formula & case & functional & remark & result \\
\hline
(Y, V) co-doped monoclinic Hf$_{0.5}$Zr$_{0.5}$O$_{2}$ (P21/c) with 9.38% Y and 9.38% V on the cation sites & no applied stress, one SQS realization with cell contents Hf$_{13}$Zr$_{13}$Y$_{3}$V$_{3}$O$_{64}$ & DFT-LDA & not checked against measurements; the polar phase is strongly distorted & ΔE relative to the polar Pca2_1 phase -17.0 meV per formula unit \\
Ir_i in amorphous Hf$_{2}$Si$_{2}$O$_{5}$N$_{2}$ & charge state -1, E$_{F}$ at midgap, averaged over the lowest-energy site of each cell & PBEsol on r2SCAN geometries & not checked against measurements; a learned potential made the glass & incorporation energy with respect to bulk Ir 2.81 eV; solution energy relative to a free Ir atom -5.56 eV \\
SiO$_{2}$/Si$_{0.5}$Ge$_{0.5}$(001) strained to Si & Si dangling bond (backed by two Si and one Ge, a centre of the Pb family) near the interface, 0.9 Å into the Si0.5Ge0.5 from interface 1, total charge 0, reaction: Si-H → bare Si + H in a nearby bond & HISS + transition-state theory with a kT/h prefactor & one path at one site in one model; more than one step, with one saddle converged; the products have a lower arrangement; the same calculation in HSE06 missed its lab check & log10 of the backward rate constant in s⁻¹, including ZPE correction, at 125 °C 4.8; log10 of the backward rate constant in s⁻¹, including ZPE correction, at 400 °C 8.4 \\
N2H4 adsorbed on Ru(0001) precovered with 1.3 hfac per nm² & 1.59 nm² cell, hfac: hexafluoroacetylacetonate & optB88-vdW//rev-vdW-DF2 & the same calculation in rev-vdW-DF2 missed its lab check on clean surfaces; the clean surface's cell may differ in width & adsorption energy penalty vs. the clean surface (positive = weaker binding) -0.79 eV \\